First-principles data

We ran r²SCAN with spin-orbit coupling on chalcopyrite CdGeP2 [I-42d] and found that its spin splitting at the valence edge in r2SCAN is 0.000 meV, its linear coefficient of the valence edge's spin splitting in r2SCAN is 0.03 eV Å, its share of Rashba's pattern in the valence edge's spins in r2SCAN is 0.00 %, its spin splitting at the conduction edge in r2SCAN is 0.000 meV and its linear coefficient of the conduction edge's spin splitting in r2SCAN is 0.03 eV Å.
We ran r²SCAN with spin-orbit coupling on BiTeF [P3m1] and found that its spin splitting at the valence edge in r2SCAN is 180 meV, its spin splitting at the conduction edge in r2SCAN is 244 meV, its linear coefficient of the conduction edge's spin splitting in r2SCAN is 2.90 eV Å, its share of Rashba's pattern in the conduction edge's spins in r2SCAN is 100 % and its share of the conduction edge's spins on one axis in r2SCAN is 50 %.